Relaxed structures from a DFT study of a Ge dangling bond (backed by two Si and one Ge) near the interface of SiO2 on relaxed Si0.5Ge0.5(001)

They can include metastable forms and reference structures, such as a clean host or a free molecule. Learned potentials proposed many of the starting structures, and made any amorphous part.

A reaction's end (Ge47H4O72Si89), relaxed in r2SCAN:
212
Lattice="11.1006 0 0 0 11.1006 0 0.0499 0.6202 30.3851" pbc="T T T"
O 10.47 5.542 0.134
O 10.958 0.363 0.342
O 5.345 9.164 0.402
O 3.596 11.019 0.436
Ge 1.681 7.365 0.486
H 6.333 2.464 0.673
Si 4.679 4.862 0.715
Si 6.633 6.327 0.742
Si 0.97 1.477 0.788
Si 9.917 10.294 0.846
Si 9.543 4.453 0.904
Si 5.861 8.325 1.71
Si 2.737 0.336 1.791
Si 2.836 5.789 1.89
Ge 0.111 8.59 1.941
Si 8.193 0.214 2.008
Ge 10.991 3.04 2.108
Ge 5.552 3.075 2.062
Si 8.222 5.671 2.317
Ge 4.25 7.207 3.237
Ge 4.133 1.556 3.305
Si 1.467 4.393 3.307
Si 7.002 9.768 3.285
Si 1.556 9.917 3.297
Ge 9.597 1.574 3.442
Ge 9.751 7.192 3.362
Si 6.987 4.228 3.606
Ge 0.049 0.142 4.688
Si 2.807 3.007 4.707
Ge 0.049 5.725 4.726
Si 2.872 8.552 4.704
Ge 5.563 11.176 4.656
Ge 5.518 5.717 4.764
Si 8.38 8.545 4.763
Si 8.358 2.922 4.939
Ge 1.445 1.575 6.093
Si 4.13 4.344 6.148
Ge 1.478 7.139 6.097
Ge 7.016 7.106 6.123
Si 4.176 9.892 6.127
Si 9.745 9.898 6.13
Ge 6.947 1.47 6.162
Si 9.756 4.358 6.169
Si 2.803 0.152 7.495
Ge 0.06 2.98 7.526
Ge 5.561 2.96 7.514
Si 2.779 5.706 7.519
Si 8.36 5.696 7.526
Ge 0.052 8.533 7.514
Ge 5.598 8.538 7.506
Si 8.365 11.218 7.53
Ge 4.147 1.556 8.912
Ge 9.726 1.552 8.896
Si 1.445 4.342 8.919
Si 7 4.318 8.899
Ge 4.168 7.114 8.882
Ge 9.715 7.114 8.905
Si 1.458 9.895 8.909
Si 7.001 9.881 8.915
Si 2.807 2.985 10.293
Si 8.372 2.961 10.28
Ge 5.572 5.689 10.271
Ge 11.11 5.675 10.296
Si 2.816 8.516 10.287
Si 8.338 8.519 10.286
Ge 0.044 11.249 10.307
Ge 5.594 11.255 10.298
Si 9.698 9.875 11.649
Ge 1.461 1.593 11.705
Ge 7.019 1.581 11.699
Si 4.163 4.34 11.674
Si 9.707 4.306 11.692
Ge 1.448 7.076 11.668
Ge 6.974 7.105 11.677
Si 4.184 9.878 11.666
Si 8.322 5.668 13.039
Ge 11.082 8.478 12.997
Si 2.856 11.26 13.037
Ge 0.04 3.001 13.122
Ge 5.612 3.046 13.067
Si 2.781 5.644 13.085
Ge 5.549 8.505 13.088
Si 8.379 11.238 13.065
Si 1.4 9.881 14.276
Ge 4.266 1.579 14.43
Ge 9.717 7.001 14.418
Si 7.035 9.841 14.422
Ge 9.712 1.573 14.481
Si 6.947 4.445 14.521
Ge 4.081 7.087 14.471
Si 1.461 4.317 14.574
Si 2.631 8.516 15.733
Si 8.327 3.03 15.814
Si 8.391 8.457 15.777
Ge 0.086 11.211 15.778
Ge 5.718 11.236 15.818
Si 2.83 2.86 15.902
Ge 0.059 5.738 15.974
Ge 5.514 5.833 15.966
Ge 3.753 10.248 16.872
Si 2.013 0.839 16.979
Si 10.194 9.405 16.963
Si 0.839 7.754 17.099
Si 7.132 1.557 17.161
Ge 9.822 4.155 17.338
Si 4.218 4.259 17.255
Si 6.953 7.31 17.27
H 10.813 3.085 17.816
O 8.358 0.915 18.082
O 7.627 6.186 18.228
O 6.376 8.452 18.313
H 3.943 9.868 18.333
Si 5.493 2.63 18.417
O 3.26 5.067 18.369
O 9.799 9.838 18.509
O 1.825 0.73 18.64
O 1.06 7.657 18.749
O 4.32 1.556 18.834
Si 8.797 5.46 19.07
Si 8.904 10.992 19.207
O 0.859 5.192 19.535
Si 2.878 1.544 19.567
O 2.202 2.994 19.622
Si 2.34 4.575 19.614
O 9.824 6.617 19.589
O 6.189 3.098 19.806
Si 0.322 6.693 19.822
Si 6.546 9.078 19.8
O 7.584 10.309 19.858
O 9.831 0.664 20.308
O 5.1 9.603 20.342
O 8.107 4.78 20.379
Si 6.668 4.207 20.862
O 5.535 5.361 20.895
O 7.056 7.943 20.86
O 2.95 4.986 21.043
O 3.142 1.016 21.056
O 3.869 7.402 21.086
O 0.647 7.151 21.331
Si 4.168 5.886 21.562
Si 4.303 8.883 21.566
Si 10.391 11.39 21.79
O 3.008 9.711 22.031
O 9.874 9.881 22.019
O 0.893 11.377 22.035
Si 2.491 11.238 22.234
O 6.811 3.468 22.279
Si 6.819 7.917 22.467
O 5.403 8.676 22.763
O 9.748 1.277 22.883
Si 0.506 6.892 22.917
O 6.815 6.405 23.023
O 4.183 5.774 23.175
O 10.947 5.457 23.253
O 7.991 8.632 23.269
Si 9.511 9.093 23.37
O 1.935 7.012 23.64
O 10.615 7.961 23.587
O 3.025 0.626 23.679
Si 6.484 3.032 23.795
O 5.081 2.253 23.909
Si 9.206 1.964 24.236
O 9.701 3.474 24.221
O 7.595 1.963 24.27
Si 3.184 6.288 24.346
Si 10.052 4.994 24.519
Si 7.111 5.893 24.538
Si 3.994 1.388 24.734
O 6.513 4.391 24.694
O 8.71 5.869 24.709
O 9.517 10.018 24.658
O 2.75 5.009 25.214
O 3.903 7.366 25.302
O 9.741 1.266 25.596
O 3.083 2.435 25.55
O 6.476 6.946 25.598
O 4.689 11.491 25.815
O 10.881 5.12 25.894
Si 10.093 10.821 25.894
O 0.598 10.632 26.013
Si 3.149 3.867 26.272
Si 5.143 7.543 26.325
O 5.214 9.099 26.755
O 4.585 4.14 26.959
Si 4.468 10.503 27.098
O 9.425 10.241 27.252
O 2.868 10.294 27.264
Si 1.399 10.909 27.398
O 2.12 3.868 27.49
Si 10.607 5.06 27.479
O 1.319 1.388 27.676
O 4.92 6.66 27.666
O 9.105 5.576 27.816
O 10.781 3.539 28.051
Si 5.145 5.117 28.115
O 0.573 6.069 28.181
Si 1.146 2.866 28.272
O 6.703 4.713 28.251
O 4.984 11.096 28.521
Si 10.131 9.701 28.604
O 0.595 10.166 28.593
O 10.183 8.104 28.771
Si 7.974 5.402 28.955
Si 0.167 7.058 29.401
O 4.426 4.944 29.561
O 7.442 6.8 29.635
O 1.561 2.842 29.826
O 9.312 10.324 29.845
O 8.588 4.454 30.136
Si 5.112 11.27 30.163
Ge 7.061 1.687 30.375
H 2.767 8.981 30.36

A reaction's end (Ge47H4O72Si89), relaxed in r2SCAN:
212
Lattice="11.1006 0 0 0 11.1006 0 0.0499 0.6202 30.3851" pbc="T T T"
O 10.477 5.543 0.136
O 10.977 0.354 0.347
O 5.438 9.229 0.39
Ge 1.729 7.314 0.477
O 3.504 10.898 0.462
Si 4.729 4.761 0.729
Si 6.627 6.309 0.735
H 7.892 0.815 0.766
Si 0.987 1.472 0.799
Si 9.536 4.46 0.898
Si 10.009 10.232 0.851
Si 5.867 8.323 1.685
Si 2.723 0.32 1.833
Ge 5.672 2.885 1.896
Si 2.883 5.739 1.88
Ge 0.17 8.532 1.951
Ge 11.003 3.054 2.092
Si 8.371 0.114 2.165
Si 8.207 5.657 2.319
Ge 4.252 7.202 3.223
Ge 4.14 1.609 3.282
Si 1.473 4.398 3.311
Si 6.95 9.76 3.3
Si 1.554 9.908 3.321
Ge 9.743 7.179 3.355
Ge 9.658 1.62 3.501
Si 6.942 4.165 3.532
Ge 0.067 0.13 4.725
Ge 5.529 0.109 4.653
Si 2.8 3.002 4.709
Ge 0.046 5.727 4.727
Ge 5.528 5.686 4.727
Si 2.88 8.541 4.708
Si 8.381 8.547 4.756
Si 8.332 2.947 4.935
Ge 1.456 1.581 6.111
Si 4.128 4.348 6.139
Ge 1.477 7.136 6.099
Ge 7.005 7.091 6.1
Si 4.177 9.891 6.127
Si 9.735 9.896 6.139
Ge 6.946 1.471 6.16
Si 9.748 4.363 6.168
Ge 0.049 2.979 7.527
Ge 5.558 2.964 7.508
Si 2.779 5.703 7.518
Si 8.358 5.704 7.523
Ge 0.051 8.531 7.516
Ge 5.599 8.53 7.496
Si 8.357 11.219 7.534
Si 2.807 11.251 7.503
Ge 4.15 1.559 8.914
Ge 9.719 1.553 8.899
Si 1.44 4.342 8.917
Si 6.996 4.323 8.895
Ge 4.164 7.115 8.88
Ge 9.711 7.115 8.908
Si 1.455 9.896 8.911
Si 6.995 9.876 8.912
Si 2.803 2.986 10.292
Si 8.366 2.965 10.28
Ge 5.568 5.691 10.27
Ge 11.107 5.676 10.296
Si 2.813 8.516 10.287
Si 8.334 8.521 10.287
Ge 0.04 11.251 10.307
Ge 5.592 11.253 10.297
Ge 1.457 1.595 11.705
Ge 7.015 1.583 11.698
Si 4.158 4.342 11.673
Si 9.702 4.308 11.692
Ge 1.444 7.077 11.668
Ge 6.97 7.107 11.677
Si 4.179 9.88 11.666
Si 9.693 9.877 11.65
Si 8.318 5.67 13.039
Ge 11.078 8.48 12.997
Si 2.851 11.262 13.037
Ge 0.035 3.003 13.122
Ge 5.607 3.047 13.066
Si 2.777 5.646 13.085
Ge 5.545 8.507 13.088
Si 8.375 11.241 13.065
Si 1.395 9.882 14.276
Ge 4.261 1.581 14.431
Ge 9.713 7.003 14.419
Si 7.031 9.844 14.422
Ge 9.708 1.576 14.482
Si 6.941 4.446 14.52
Ge 4.076 7.089 14.47
Si 1.456 4.32 14.574
Si 2.626 8.519 15.733
Si 8.322 3.032 15.814
Si 8.386 8.46 15.777
Ge 0.081 11.212 15.778
Ge 5.714 11.239 15.818
Si 2.825 2.863 15.903
Ge 0.054 5.741 15.975
Ge 5.509 5.835 15.966
Ge 3.749 10.253 16.87
Si 2.007 0.842 16.979
Si 10.189 9.406 16.964
Si 0.835 7.757 17.101
Si 7.128 1.56 17.163
Ge 9.816 4.158 17.338
Si 4.212 4.262 17.256
Si 6.947 7.312 17.268
H 10.807 3.088 17.818
O 8.352 0.918 18.085
O 7.621 6.189 18.227
O 6.369 8.455 18.311
H 3.941 9.874 18.331
Si 5.487 2.634 18.417
O 3.254 5.069 18.371
O 9.793 9.841 18.51
O 1.82 0.731 18.639
O 4.314 1.561 18.835
O 1.056 7.66 18.751
Si 8.792 5.464 19.069
Si 8.897 10.993 19.21
O 0.853 5.195 19.539
Si 2.872 1.547 19.567
O 2.193 2.995 19.623
Si 2.333 4.576 19.616
O 9.819 6.621 19.586
O 6.183 3.103 19.806
Si 0.316 6.697 19.824
Si 6.538 9.078 19.799
O 7.577 10.309 19.859
O 9.823 0.663 20.313
O 5.092 9.604 20.34
O 8.101 4.786 20.379
Si 6.664 4.211 20.863
O 5.528 5.363 20.9
O 7.047 7.942 20.857
O 2.944 4.984 21.046
O 3.138 1.019 21.055
O 3.859 7.403 21.084
O 0.637 7.156 21.334
Si 4.159 5.888 21.565
Si 4.294 8.884 21.564
Si 10.385 11.391 21.794
O 3.001 9.713 22.03
O 9.873 9.882 22.028
O 0.888 11.384 22.036
Si 2.486 11.241 22.234
O 6.814 3.471 22.278
Si 6.812 7.917 22.465
O 5.394 8.673 22.76
O 9.739 1.274 22.89
Si 0.498 6.897 22.92
O 6.817 6.407 23.023
O 4.174 5.781 23.178
O 10.946 5.458 23.255
O 7.979 8.64 23.264
Si 9.501 9.095 23.377
O 1.928 7.026 23.64
O 10.602 7.959 23.593
O 3.02 0.629 23.678
Si 6.481 3.038 23.794
O 5.078 2.257 23.9
Si 9.199 1.964 24.242
O 9.703 3.471 24.224
O 7.588 1.969 24.275
Si 3.179 6.306 24.348
Si 10.053 4.991 24.522
Si 7.111 5.897 24.539
Si 3.986 1.401 24.728
O 6.508 4.397 24.692
O 8.711 5.866 24.714
O 9.496 10.014 24.67
O 2.741 5.038 25.229
O 3.905 7.391 25.291
O 3.075 2.46 25.529
O 9.726 1.264 25.604
O 6.476 6.956 25.594
O 4.674 11.511 25.821
O 10.89 5.111 25.892
Si 10.075 10.819 25.903
O 0.58 10.631 26.014
Si 3.151 3.883 26.268
Si 5.143 7.56 26.318
O 5.22 9.117 26.752
O 4.594 4.154 26.942
Si 4.452 10.51 27.093
O 2.854 10.274 27.24
O 9.416 10.241 27.268
Si 1.394 10.905 27.391
O 2.138 3.864 27.5
Si 10.622 5.053 27.478
O 1.335 1.385 27.669
O 4.912 6.677 27.656
O 9.123 5.579 27.809
O 10.797 3.533 28.056
Si 5.151 5.133 28.099
O 6.715 4.741 28.213
O 0.589 6.059 28.181
Si 1.163 2.859 28.276
O 4.931 11.112 28.525
Si 10.134 9.694 28.611
O 0.595 10.17 28.594
O 10.202 8.097 28.767
Si 7.983 5.412 28.94
Si 0.183 7.049 29.4
O 4.442 4.939 29.543
O 7.45 6.803 29.629
O 1.58 2.823 29.829
O 9.335 10.306 29.872
O 8.599 4.455 30.117
Si 5.039 11.297 30.167
Ge 6.603 2.109 30.343
H 2.802 8.944 30.35

A reaction's end (Ge47H4O72Si89), relaxed in r2SCAN:
212
Lattice="11.1006 0 0 0 11.1006 0 0.0499 0.6202 30.3851" pbc="T T T"
O 10.44 5.544 0.126
O 10.955 0.37 0.326
O 5.371 9.188 0.413
O 3.532 10.965 0.448
Ge 6.642 1.163 0.528
Ge 1.684 7.328 0.486
Si 4.697 4.786 0.705
Si 6.618 6.304 0.739
Si 0.964 1.479 0.8
Si 9.93 10.282 0.813
Si 9.524 4.452 0.906
Si 5.854 8.306 1.713
Si 2.711 0.329 1.825
Ge 5.628 2.935 1.921
Si 2.853 5.744 1.881
Ge 0.107 8.573 1.93
Si 8.234 0.167 2.052
Ge 10.977 3.042 2.109
Si 8.196 5.653 2.324
Ge 4.235 7.187 3.232
Ge 4.127 1.593 3.294
Si 1.458 4.387 3.31
Si 6.981 9.745 3.304
Si 1.534 9.902 3.304
Ge 9.733 7.18 3.352
Ge 9.599 1.577 3.461
Si 6.937 4.172 3.552
Ge 5.534 11.183 4.647
Ge 0.039 0.129 4.699
Si 2.789 2.997 4.711
Ge 0.036 5.721 4.721
Ge 5.511 5.682 4.74
Si 2.86 8.537 4.7
Si 8.372 8.527 4.769
Si 8.327 2.924 4.928
Ge 1.435 1.567 6.097
Si 4.116 4.338 6.145
Ge 1.465 7.13 6.096
Ge 6.995 7.081 6.109
Si 4.164 9.883 6.12
Si 9.73 9.888 6.135
Ge 6.934 1.461 6.157
Si 9.737 4.351 6.159
Ge 0.042 2.973 7.52
Ge 5.549 2.953 7.509
Si 2.768 5.698 7.518
Si 8.348 5.69 7.522
Ge 0.042 8.526 7.515
Ge 5.586 8.524 7.494
Si 2.793 11.243 7.494
Si 8.35 11.21 7.53
Ge 4.137 1.549 8.909
Ge 9.713 1.546 8.894
Si 1.431 4.335 8.915
Si 6.989 4.312 8.896
Ge 4.156 7.107 8.879
Ge 9.703 7.106 8.903
Si 1.448 9.888 8.909
Si 6.987 9.869 8.908
Si 2.796 2.979 10.289
Si 8.361 2.957 10.278
Ge 5.562 5.684 10.268
Ge 11.101 5.669 10.294
Si 2.807 8.51 10.286
Si 8.327 8.514 10.283
Ge 0.034 11.245 10.304
Ge 5.584 11.247 10.294
Si 9.688 9.871 11.646
Ge 1.452 1.589 11.702
Ge 7.009 1.576 11.695
Si 4.153 4.335 11.671
Si 9.698 4.301 11.69
Ge 1.439 7.07 11.667
Ge 6.965 7.101 11.674
Si 4.175 9.874 11.665
Si 8.315 5.665 13.035
Ge 11.074 8.476 12.995
Si 2.848 11.258 13.036
Ge 0.033 2.998 13.12
Ge 5.604 3.043 13.064
Si 2.775 5.64 13.084
Ge 5.543 8.502 13.087
Si 8.371 11.236 13.063
Si 1.393 9.878 14.274
Ge 4.259 1.576 14.43
Ge 9.71 6.998 14.416
Si 7.028 9.84 14.421
Ge 9.706 1.571 14.479
Si 6.94 4.443 14.518
Ge 4.076 7.083 14.47
Si 1.455 4.314 14.572
Si 2.626 8.515 15.73
Si 8.323 3.03 15.81
Si 8.386 8.456 15.775
Ge 0.082 11.21 15.779
Ge 5.713 11.236 15.82
Si 2.826 2.86 15.904
Ge 0.054 5.737 15.971
Ge 5.514 5.833 15.967
Ge 3.748 10.247 16.871
Si 2.009 0.84 16.982
Si 10.191 9.401 16.96
Si 0.837 7.752 17.097
Si 7.133 1.558 17.161
Ge 9.818 4.155 17.335
Si 4.221 4.258 17.254
Si 6.953 7.312 17.273
H 10.809 3.085 17.813
O 8.365 0.916 18.073
O 7.63 6.192 18.234
O 6.377 8.456 18.317
H 3.938 9.865 18.332
Si 5.495 2.63 18.42
O 3.272 5.07 18.373
O 9.794 9.832 18.507
O 1.825 0.734 18.644
O 1.059 7.654 18.746
O 4.324 1.55 18.83
Si 8.799 5.458 19.07
Si 8.907 10.994 19.202
O 0.868 5.188 19.534
Si 2.885 1.544 19.567
O 2.217 2.997 19.628
Si 2.351 4.578 19.618
O 9.829 6.609 19.597
O 6.174 3.104 19.816
Si 0.328 6.688 19.822
Si 6.547 9.088 19.801
O 7.583 10.323 19.856
O 9.842 0.666 20.296
O 5.1 9.612 20.344
O 8.107 4.775 20.377
Si 6.669 4.21 20.868
O 5.544 5.371 20.911
O 7.062 7.961 20.866
O 2.958 4.994 21.048
O 3.152 1.02 21.057
O 3.875 7.411 21.096
O 0.663 7.143 21.33
Si 4.173 5.895 21.573
Si 4.306 8.895 21.571
Si 10.399 11.393 21.779
O 3.01 9.721 22.038
O 9.899 9.876 21.997
O 0.899 11.398 22.043
Si 2.498 11.25 22.239
O 6.818 3.473 22.286
Si 6.828 7.943 22.474
O 5.407 8.694 22.768
O 9.731 1.27 22.867
Si 0.524 6.895 22.917
O 6.833 6.432 23.03
O 4.184 5.786 23.187
O 10.995 5.452 23.272
O 7.993 8.676 23.271
Si 9.527 9.101 23.353
O 1.949 7.057 23.645
O 10.601 7.944 23.569
O 3.039 0.64 23.682
Si 6.497 3.049 23.807
O 5.089 2.279 23.927
Si 9.211 1.968 24.223
O 9.699 3.48 24.182
O 7.6 1.972 24.285
Si 3.193 6.322 24.355
Si 10.07 4.989 24.516
Si 7.137 5.915 24.541
O 9.578 10.035 24.633
Si 3.991 1.418 24.74
O 6.537 4.414 24.698
O 8.738 5.882 24.702
O 2.731 5.058 25.232
O 3.932 7.397 25.3
O 3.065 2.473 25.53
O 9.771 1.28 25.579
O 6.507 6.975 25.6
O 4.677 11.531 25.842
O 10.881 5.075 25.903
Si 10.134 10.836 25.878
O 0.639 10.658 26.018
Si 3.138 3.898 26.267
Si 5.172 7.573 26.325
O 5.242 9.132 26.766
O 4.585 4.171 26.931
Si 4.486 10.53 27.116
O 9.453 10.242 27.224
O 2.894 10.292 27.307
Si 1.424 10.914 27.416
O 2.13 3.875 27.504
Si 10.605 5.035 27.487
O 1.361 1.39 27.706
O 4.948 6.685 27.66
O 9.1 5.548 27.816
O 10.793 3.52 28.074
Si 5.144 5.133 28.1
O 0.565 6.052 28.182
Si 1.169 2.868 28.295
O 6.694 4.701 28.253
O 5.006 11.144 28.541
Si 10.14 9.696 28.583
O 0.604 10.16 28.592
O 10.188 8.1 28.75
Si 7.967 5.39 28.957
Si 0.158 7.048 29.397
O 4.399 4.962 29.529
O 7.439 6.789 29.633
H 7.413 2.297 29.676
O 1.582 2.849 29.849
O 9.315 10.325 29.816
O 8.578 4.437 30.137
Si 5.048 11.264 30.182
H 2.765 8.948 30.353

A reaction's end (Ge47H4O72Si89), relaxed in r2SCAN:
212
Lattice="11.1006 0 0 0 11.1006 0 0.0499 0.6202 30.3851" pbc="T T T"
H 5.673 0.476 0.147
O 10.414 5.528 0.116
Ge 7.15 1.663 0.22
O 10.971 0.378 0.313
O 5.325 9.119 0.391
O 3.353 10.807 0.436
Ge 1.678 7.319 0.496
Si 4.725 4.786 0.744
Si 0.97 1.488 0.807
Si 6.638 6.31 0.768
Si 9.934 10.312 0.84
Si 9.532 4.458 0.956
Si 5.872 8.312 1.73
Si 2.676 0.309 1.857
Ge 5.743 2.956 1.916
Si 2.878 5.761 1.892
Ge 0.121 8.595 1.938
Si 8.264 0.294 2.025
Ge 11.006 3.054 2.128
Si 8.211 5.673 2.359
Ge 4.189 1.596 3.235
Si 1.488 4.406 3.318
Ge 4.255 7.205 3.25
Si 7.01 9.823 3.254
Si 1.529 9.907 3.345
Ge 9.758 7.202 3.363
Ge 9.644 1.591 3.5
Si 6.942 4.207 3.594
Ge 5.556 0.103 4.637
Ge 0.065 0.149 4.741
Si 2.834 2.996 4.681
Ge 0.058 5.737 4.73
Si 2.882 8.553 4.719
Si 8.383 8.576 4.74
Ge 5.53 5.719 4.774
Si 8.351 2.948 4.941
Ge 1.48 1.591 6.102
Si 4.132 4.347 6.143
Ge 1.484 7.143 6.108
Ge 7.02 7.129 6.11
Si 4.19 9.908 6.123
Si 9.738 9.905 6.143
Ge 6.952 1.478 6.158
Si 9.759 4.373 6.17
Si 2.821 0.162 7.503
Ge 0.07 2.99 7.52
Ge 5.567 2.969 7.511
Si 2.783 5.704 7.522
Si 8.366 5.719 7.521
Ge 0.054 8.54 7.519
Ge 5.605 8.552 7.503
Si 8.361 11.227 7.537
Ge 4.159 1.567 8.918
Ge 9.733 1.563 8.891
Si 1.446 4.349 8.924
Si 7.006 4.334 8.891
Ge 4.173 7.121 8.876
Ge 9.719 7.124 8.912
Si 1.465 9.905 8.907
Si 7.001 9.89 8.921
Si 2.81 2.992 10.295
Si 8.377 2.974 10.273
Ge 5.576 5.698 10.268
Ge 11.112 5.682 10.299
Si 2.82 8.522 10.282
Si 8.34 8.529 10.289
Ge 0.048 11.259 10.304
Ge 5.598 11.264 10.305
Si 9.701 9.885 11.648
Ge 1.463 1.6 11.705
Ge 7.025 1.593 11.696
Si 4.166 4.35 11.672
Si 9.707 4.314 11.692
Ge 1.451 7.084 11.666
Ge 6.976 7.113 11.677
Si 4.184 9.885 11.665
Si 8.323 5.675 13.039
Ge 11.084 8.485 12.996
Si 2.854 11.264 13.037
Ge 0.04 3.008 13.12
Ge 5.614 3.054 13.063
Si 2.783 5.652 13.083
Ge 5.549 8.512 13.087
Si 8.382 11.248 13.062
Si 1.399 9.885 14.278
Ge 4.267 1.586 14.425
Ge 9.718 7.008 14.417
Si 7.036 9.849 14.417
Ge 9.713 1.581 14.481
Si 6.946 4.451 14.52
Ge 4.08 7.095 14.47
Si 1.46 4.325 14.571
Si 2.629 8.52 15.736
Si 8.326 3.035 15.813
Si 8.389 8.464 15.774
Ge 0.082 11.214 15.778
Ge 5.718 11.242 15.812
Si 2.827 2.865 15.896
Ge 0.059 5.745 15.975
Ge 5.511 5.838 15.963
Ge 3.754 10.256 16.867
Si 2.01 0.843 16.973
Si 10.192 9.408 16.964
Si 0.838 7.76 17.106
Si 7.129 1.562 17.157
Si 4.211 4.264 17.248
Ge 9.82 4.161 17.336
Si 6.949 7.313 17.263
H 10.81 3.091 17.818
O 8.348 0.918 18.083
O 7.625 6.194 18.224
O 6.365 8.454 18.307
H 3.945 9.882 18.33
Si 5.486 2.637 18.406
O 3.254 5.066 18.368
O 9.791 9.84 18.51
O 1.822 0.728 18.634
O 4.316 1.563 18.83
O 1.057 7.66 18.758
Si 8.794 5.465 19.065
Si 8.892 10.991 19.206
O 0.852 5.192 19.536
Si 2.873 1.544 19.56
O 2.19 2.991 19.62
Si 2.332 4.571 19.611
O 9.819 6.621 19.59
O 6.179 3.112 19.794
Si 0.316 6.693 19.827
Si 6.535 9.074 19.795
O 7.572 10.307 19.857
O 9.814 0.661 20.312
O 5.091 9.596 20.343
O 8.099 4.788 20.375
Si 6.659 4.218 20.851
O 5.526 5.373 20.89
O 7.047 7.937 20.852
O 3.14 1.014 21.048
O 2.943 4.976 21.042
O 3.845 7.4 21.086
O 0.634 7.138 21.343
Si 4.154 5.885 21.559
Si 4.293 8.877 21.565
Si 10.383 11.382 21.788
O 3.006 9.713 22.039
O 9.876 9.87 22.021
O 0.886 11.377 22.019
Si 2.482 11.24 22.225
O 6.796 3.474 22.266
Si 6.814 7.905 22.458
O 5.394 8.655 22.759
O 9.743 1.259 22.891
Si 0.499 6.887 22.929
O 6.826 6.393 23.015
O 4.173 5.77 23.173
O 10.96 5.447 23.284
O 7.98 8.629 23.259
Si 9.5 9.087 23.371
O 1.931 7.023 23.646
O 10.6 7.951 23.597
O 3 0.64 23.672
Si 6.47 3.034 23.778
O 5.061 2.263 23.893
O 7.569 1.95 24.243
Si 9.179 1.954 24.229
O 9.676 3.465 24.205
Si 3.178 6.287 24.345
Si 10.05 4.973 24.534
Si 7.119 5.884 24.531
Si 3.974 1.402 24.718
O 6.515 4.385 24.688
O 8.717 5.862 24.722
O 9.489 10.014 24.659
O 2.735 5.017 25.221
O 3.906 7.358 25.301
O 3.08 2.449 25.549
O 9.683 1.266 25.606
O 6.484 6.941 25.586
O 4.664 11.493 25.798
O 10.869 5.057 25.918
Si 10.05 10.823 25.897
O 0.558 10.669 25.999
Si 3.149 3.878 26.277
Si 5.153 7.532 26.313
O 5.22 9.098 26.724
O 4.588 4.161 26.956
Si 4.416 10.468 27.036
O 2.824 10.224 27.179
O 9.403 10.227 27.257
Si 1.381 10.896 27.375
O 2.131 3.862 27.504
Si 10.616 5.01 27.506
O 1.389 1.368 27.697
O 4.945 6.672 27.667
O 9.113 5.515 27.855
O 10.807 3.494 28.091
Si 5.144 5.126 28.127
O 0.569 6.04 28.194
Si 1.186 2.842 28.299
O 6.7 4.705 28.276
O 4.856 11.051 28.503
Si 10.123 9.688 28.605
O 0.586 10.154 28.572
O 10.183 8.09 28.759
Si 7.973 5.384 28.985
Si 0.153 7.038 29.406
O 4.415 4.965 29.561
O 7.467 6.784 29.662
O 1.614 2.828 29.85
O 9.324 10.316 29.853
Si 4.813 11.085 30.12
O 8.566 4.414 30.188
H 2.752 8.913 30.306
